First-principles data

At the r2SCAN+U level, infinite-layer SrCuO2 in P4/mmm shows a bulk modulus K of 123 GPa.
According to DFT-r2SCAN, Os4GeSi3 in R3, #146 has an atomic volume of 14 Å³/atom.
At the DFT-r2SCAN level, aluminum arsenide (AlAs) in Pbca, #61 shows a calculated min. direct gap of 2.26 eV and a calculated band gap with SOC of 2.06 eV. As measured, AlAs (F-43m) has a smallest direct gap of 3.13 eV and a band gap of 2.2 eV (0 K).
At the DFT-HSE06 level, BiSb2AsO6 in P-1 shows a calculated band-gap energy of 3.5 eV.
At the DFT-r2SCAN level, the (100) facet of Rh2HfSn in I4/mmm, #139 shows a surface energy of 1.3 J/m².
According to r2SCAN+U+rVV10, the (001) facet of MoSiO5 in P4/n, #85 has a valence band maximum below the vacuum level of 8.6 eV.
According to DFT-r2SCAN, yttrium carbodiimide (Y2(CN2)3) in C2/m, #12 has a bulk modulus K of 109 GPa.
According to DFT-HSE06, Y3Ta7O22 in P312, #149 has a net spin moment of 0.0 μ_B/atom.
According to DFT-r2SCAN, CsAg2AsSe3S in Ama2, #40 has a calculated min. direct gap of 0.91 eV.
According to r2SCAN+rVV10, Pb2WMoO8 in I-4, #82 has a modulus of rigidity of 28 GPa and a modulus of elasticity of 75 GPa.
According to DFT-r2SCAN, Hf2V2O9 in Cmce, #64 has a net spin moment of 0.0 μ_B/atom.
According to PBEsol+DMFT at 1200 K, paramagnetic, KMo2(PO4)3 in C2, #5 (double counting: following, kelvin: 1200) has a paramagnetic DMFT band gap of 0.4 eV, a largest PM-state long-lived site magnetic moment along one axis calculated with DMFT of 1.80 μ_B and a maximum instantaneous local moment along a single axis (DMFT) of 2.14 μ_B.